r2SCAN+rVV10 gives a (100)-oriented Al2SbAs surface (No. 26) a surface energy σ of 0.74 J m-2.